Computed values

| Compound | Symmetry | Case | Theory | Remark | Result |
|---|---|---|---|---|---|
| amorphous SiO2/HfO2 stack with an oxide layer whose cations are 75% dysprosium and 25% indium | - | - | DFT (r2SCAN) | a learned potential made the glass | increase in stack thickness 2.51 Å; (E − E_crystalline oxide) per cation 0.092 eV |
| GaInTeO6 | P321, #150 | - | G0W0 with the Bethe-Salpeter equation (from r²SCAN) | - | calculated Eg^opt (G0W0+BSE) 3.49 eV; lowest direct excitonic transition energy from G₀W₀ and the Bethe–Salpeter equation 3.49 eV; calculated exciton binding energy included in the optical gap 0.21 eV |
| Ta3B2(100)/InGaZnO4(11-20) interface | - | - | r²SCAN+rVV10 | this method failed a lab check: work of separation | ideal work of separation 3.05 J m⁻² |
| RbI(100) covered by hexagonal MoS2(0001) | - | - | r²SCAN+rVV10 with HSE06 band edges | - | ΔEv (MoS2 relative to RbI) 0.277 eV; ΔEc (MoS2 relative to RbI) -2.88 eV |
| K2O(111)/Sm2O2Se(01-11) interface, coincidence cell 2 | - | - | r²SCAN+rVV10 | - | ideal work of separation 0.459 J m⁻²; closest atomic contact across the interface 2.13 Å; interface dipole barrier -1.71 eV |
| Rh2CoFe4Mn | P4/nmm, #129 | (114)-oriented surface | DFT (r2SCAN) | - | vacuum work function 4.6 eV |
| CuGaS2(110) covered by CuAlS2(110) | - | - | r²SCAN+rVV10 with HSE06 band edges | - | ΔEv (CuAlS2 relative to CuGaS2) -0.300 eV; ΔEc (CuAlS2 relative to CuGaS2) 0.652 eV |
| P63/mmc Co(0001) on Fm-3m Na2Te(111) | - | - | r²SCAN+rVV10 | this method failed a lab check: work of separation | ideal work of separation 0.653 J m⁻² |
| KI(100)/Ba3W2O9(01-12) interface | - | - | r²SCAN+rVV10 | - | ideal work of separation 0.266 J m⁻²; closest atomic contact across the interface 2.80 Å; interface dipole barrier 0.434 eV |
| MoSSe/ZrSe2 vdW heterojunction | - | - | HSE06 with r²SCAN's spin-orbit shift | - | calculated energy gap of ZrSe2 1.08 eV; calculated energy gap of MoSSe 1.94 eV |
| ZrSi2(010)/CaMnO3(010) interface | - | - | r²SCAN+rVV10 | this method failed a lab check: work of separation | ideal work of separation 5.25 J m⁻² |
| TaC(100)/Re(10-10) interface | - | - | r²SCAN+rVV10 | - | ideal work of separation 3.79 J m⁻²; closest atomic contact across the interface 2.18 Å; work function difference (TaC minus Re) -1.15 eV |
| ZnSnAs2(100) covered by SrS(100) | - | - | r²SCAN+rVV10 with HSE06 band edges | - | ΔEv (SrS relative to ZnSnAs2) -1.78 eV; ΔEc (SrS relative to ZnSnAs2) 0.992 eV |
| NiCoSi4 | R-3m, #166 | - | DFT (r2SCAN) | - | E_form -0.4 eV/atom |
| SrCaSn(100)/BAs(110) interface | - | - | r²SCAN+rVV10 | - | ideal work of separation 0.840 J m⁻²; closest atomic contact across the interface 2.76 Å; interface dipole barrier -2.40 eV |
| Rb2ZnCl4(001) covered by BaCl2(100) | - | - | r²SCAN+rVV10 with HSE06 band edges | - | ΔEv (BaCl2 relative to Rb2ZnCl4) 0.277 eV; ΔEc (BaCl2 relative to Rb2ZnCl4) 0.564 eV |
| AuI(001) covered by MgO(100), coincidence cell 2 | - | - | r²SCAN+rVV10 with HSE06 band edges | - | ΔEv (MgO relative to AuI) -1.39 eV; ΔEc (MgO relative to AuI) 3.20 eV |
| Hf-terminated SrHfO3(101) (orthorhombic perovskite structure)–Pt(001) interface | - | - | r²SCAN+rVV10 with HSE06 band edges | - | n-type barrier height 3.31 eV |
| NbRh3(100)/PbTe(110) interface, coincidence cell 3 | - | - | r²SCAN+rVV10 | this method failed a lab check: work of separation | ideal work of separation 2.65 J m⁻² |
| NbN(110) (rock salt structure)–Re(0001) interface | - | - | r²SCAN+rVV10 | - | ideal work of separation 4.34 J m⁻²; effective work of adhesion min(W_sep, 2γ_metal) 4.34 J m⁻²; Young–Dupré contact angle 69.2 deg; metal–substrate distance 1.82 Å |
| Fm-3m Pt(100) on I4/mmm Sr3Ti2O7(001) | - | - | r²SCAN+rVV10 with HSE06 band edges | this method failed a lab check: a barrier's change between two metals on one substrate | n-type barrier height 0.599 eV; p-type barrier height 2.85 eV |
| F-43m ZnSe(111)A on P-3m1 La2O3(0001) | - | - | r²SCAN+rVV10 with HSE06 band edges | - | ΔEv (ZnSe relative to La2O3) 2.06 eV; ΔEc (ZnSe relative to La2O3) -0.877 eV |
| InAs0.5P0.5/In0.3125Al0.6875As0.875P0.125 on InP(001) | - | - | HSE06 with spin–orbit coupling | - | ΔEv (InAs0.5P0.5 relative to In0.3125Al0.6875As0.875P0.125) 0.177 eV; calculated energy gap of InAs0.5P0.5 0.834 eV |
| Cu(111)/Na2Te(111) interface | - | - | r²SCAN+rVV10 | - | closest atomic contact across the interface 2.55 Å; interface dipole barrier 2.74 eV |
| ZrSe2(0001)/ZrS2(0001) interface | - | - | r²SCAN+rVV10 | - | ideal work of separation 0.328 J m⁻²; closest atomic contact across the interface 3.62 Å; interface dipole barrier 0.0549 eV |
| HfNF | C2221 | - | DFT (r2SCAN) | - | atomic volume 13 Å^3/atom |
| Cu3Al(001)/BaTe(100) interface | - | - | r²SCAN+rVV10 | - | closest atomic contact across the interface 2.77 Å; interface dipole barrier 1.55 eV |
| Bi2Al4O9(100) covered by cubic CdS(110) | - | - | r²SCAN+rVV10 with HSE06 band edges | - | ΔEv (CdS relative to Bi2Al4O9) 0.886 eV; ΔEc (CdS relative to Bi2Al4O9) -0.864 eV |
| MoTi3N | Pm-3m, #221 | (100)-oriented surface | DFT (r2SCAN) | - | surface formation energy 2.1 J m⁻² |
| Ni(111) on LiTaO3(10−10) (lithium niobate structure) | - | - | r²SCAN+rVV10 | - | metal–substrate distance 1.71 Å |
| CdTe(100)/Ca2Ge(100) interface | - | - | r²SCAN+rVV10 | - | ideal work of separation 1.51 J m⁻²; closest atomic contact across the interface 2.68 Å; interface dipole barrier 2.88 eV |
| HoN(100) covered by ErAuSn(100) | - | - | r²SCAN+rVV10 with HSE06 band edges | 4f levels left out | ΔEv (ErAuSn relative to HoN) 0.866 eV; ΔEc (ErAuSn relative to HoN) 0.0629 eV |